Computed values

DD-PBE0 on HSE06 geometries predicts that a N vacancy defect neighboring a Sc atom occupying a Ga lattice site (Vac_N–Sc_Ga) in wurtzite GaN (charge -1, spin 1, about Cs symmetry, nucleus: Ga with 4 N at 1.92 to 1.95 Å, 5.42 Å from the atom with the most spin, mean of 2 alike) (remark: the ground state is unsure; the isotropic part lacks core polarization) has a Fermi contact term for ⁶⁹Ga of 37.9 MHz and a ⁶⁹Ga anisotropic hyperfine parameter b (A∥ = a + 2b) of 1.99 MHz.